Computed values

The (101) surface plane of In$_2$GeSe [#122] (terminated by half a plane of In over Se) was studied in r2SCAN+rVV10, where its outer atoms move out from slab middle (In) equals -0.53 Å.
Within r2SCAN meta-GGA, the (100) surface of Ba2InIrO6 [C2/m] (ending in BaO (out of Ba2InIrO) over 2 O, BaInIr (out of Ba2InIrO) and O) is found to have an outer atoms move out from slab middle (O) of 0.03 Å and an outer atoms move out from slab middle (Ba) of -0.18 Å.
Within r2SCAN meta-GGA, the (001) surface of SrCuO2(O2) [P-1] (ending in O over O and SrO) is found to have an outer atoms move out from slab middle (O) of 0.16 Å.
The (10-11) surface of hexagonal Na3Bi [P63/mmc] (ending in Na over 2 Na) was studied in r2SCAN+rVV10, where its outer atoms move out from slab middle (Na) equals -0.42 Å.